According to PBE, SrIr2 [Fd-3m] (-2.4% uniaxial strain along [111]) has a strain energy of 5.870 meV atom⁻¹ and a σ_uniaxial (tensile > 0) of -4.011 GPa.

At the revPBE+D3(BJ) level, the indium aluminum arsenide InAl2As3 [P3m1, no. 156] (under biaxial strain of -1% in the (0001) plane) shows a strain energy of 2.262 meV atom⁻¹ and an average in-plane stress (σ_xx + σ_yy)/2 (tensile > 0) of -1.507 GPa.

According to PET-MAD-S 1.6 (machine-learned potential), Y3Ru [Pnma] (-1% biaxial strain in the (001) plane) has a strain energy of 1.458 meV atom⁻¹ and an average in-plane stress (σ_xx + σ_yy)/2 (tensile > 0) of -0.846 GPa.

According to PET-OMat-S+D3(BJ) (machine-learned potential), ordered WS1.75Se0.25 [P3m1, no. 156] (under biaxial strain of +2.4% in the (0001) plane) has a strain energy of 16.56 meV atom⁻¹ and an average in-plane stress (σ_xx + σ_yy)/2 (tensile > 0) of 6.000 GPa.

According to Stillinger-Weber (force field), Zn2SSe [R3m] (+0.8% uniaxial strain along [0001]) has a strain energy of 0.473 meV atom⁻¹ and a σ_uniaxial (tensile > 0) of 0.889 GPa.

According to PET-OMat-S (machine-learned potential), intermetallic Fe6CoPt [P4/mmm, no. 123] (under biaxial strain of +1.6% in the (100) plane) has a strain energy of 5.893 meV atom⁻¹ and an average in-plane stress (σ_xx + σ_yy)/2 (tensile > 0) of 4.629 GPa.

At the MACE-MPA-0+D3(BJ) (machine-learned potential) level, wurtzite copper iodide (-0.8% uniaxial deformation along [0001]) shows a strain energy of 0.285 meV atom⁻¹ and a σ_uniaxial (tensile > 0) of -0.421 GPa.

According to EAM (force field), intermetallic Fe6PtPd5 [P4/mmm, no. 123] (-2.4% uniaxial deformation along [100], cell otherwise fixed) has a strain energy of 6.976 meV atom⁻¹ and a σ_uniaxial (tensile > 0) of -7.226 GPa.

At the PET-OMat-S (machine-learned potential) level, L12 TiPt3 [Pm-3m] (-0.5% biaxial strain in the (110) plane) shows a strain energy of 1.003 meV atom⁻¹ and an average in-plane stress (σ_xx + σ_yy)/2 (tensile > 0) of -2.100 GPa.

According to PBEsol, SiGeN2O [P21, no. 4] (under biaxial strain of +2% in the (100) plane) has a strain energy of 6.931 meV atom⁻¹ and an average in-plane stress (σ_xx + σ_yy)/2 (tensile > 0) of 4.473 GPa.

At the r2SCAN level, intermetallic Au3Cu3Sn2 [P-6m2, no. 187] (under biaxial strain of -1% in the (0001) plane) (remark: doubtful) shows a strain energy of 0.892 meV atom⁻¹.

At the PET-MAD-S 1.6 (machine-learned potential) level, the titanium platinum palladium silicide Ti4PtPd3Si8 [Pm, no. 6] (shear strain of +2.4% between the [010] and [001] directions) shows a strain energy of 1.392 meV atom⁻¹ and a shear stress component of 1.258 GPa.

According to PBE, a sheet of ordered Zr0.5Ti0.5Se2 (in-plane ε_xx = ε_yy = +1.6%) has a strain energy of 4.199 meV atom⁻¹ and a mean in-plane 2D stress (positive = tensile) of 1.076 N/m.

According to PBE, Mg3P2 [P-3m1] (-1% biaxial strain in the (0001) plane) (remark: doubtful: the cell isn't fully relaxed) has a strain energy of 2.498 meV atom⁻¹ and an average in-plane stress (σ_xx + σ_yy)/2 (tensile > 0) of -1.829 GPa.

According to MACE-MPA-0 (machine-learned potential), intermetallic Y2CoAgBi2 [R3m, no. 160] (under biaxial strain of +1% in the (0001) plane) has a strain energy of 1.561 meV atom⁻¹ and an average in-plane stress (σ_xx + σ_yy)/2 (tensile > 0) of 0.980 GPa.

According to PBE, ordered Sc0.8In0.2N [C2/m, no. 12] (+1% uniaxial deformation along [100]) has a strain energy of 1.259 meV atom⁻¹ and a σ_uniaxial (tensile > 0) of 3.404 GPa.

At the MACE-MPA-0 (machine-learned potential) level, W2MoSi6 [C222] (-1% uniaxial strain along [001]) shows a strain energy of 1.718 meV atom⁻¹ and a σ_uniaxial (tensile > 0) of -4.149 GPa.

At the CHGNet 0.3.0+D3(BJ) (machine-learned potential) level, TiSn2S2Se4 [P3m1, no. 156] (-1% uniaxial deformation along [11-20]) shows a strain energy of 0.288 meV atom⁻¹ and a σ_uniaxial (tensile > 0) of -0.386 GPa.

According to PBEsol, zinc-blende ZnS [F-43m, no. 216] (-2% uniaxial deformation along [111]) has a strain energy of 3.073 meV atom⁻¹ and a σ_uniaxial (tensile > 0) of -2.417 GPa.

According to PET-OMat-S (machine-learned potential), B1 lithium chloride (-1.6% uniaxial deformation along [001]) has a strain energy of 0.533 meV atom⁻¹ and a σ_uniaxial (tensile > 0) of -0.655 GPa.

According to PBE+D3(BJ), ZrPtS4 [P2/m] (-3% biaxial strain in the (100) plane, other dimensions held) has a strain energy of 19.57 meV atom⁻¹ and an average in-plane stress (σ_xx + σ_yy)/2 (tensile > 0) of -5.352 GPa.

At the TPSS level, WMoO6 [Fm-3m] (+1% uniaxial strain along [111]) shows a strain energy of 0.784 meV atom⁻¹ and a σ_uniaxial (tensile > 0) of 1.814 GPa.

According to MACE-MPA-0 (machine-learned potential), Sr3HfRuO7 [I4mm] (+1.6% biaxial strain in the (001) plane) has a strain energy of 5.226 meV atom⁻¹ and an average in-plane stress (σ_xx + σ_yy)/2 (tensile > 0) of 3.565 GPa.

According to PBEsol, ordered In0.8Ga0.2As [Imm2, no. 44] (shear strain of +1.5% between the [010] and [100] directions) has a strain energy of 0.332 meV atom⁻¹ and a shear stress component of 0.279 GPa.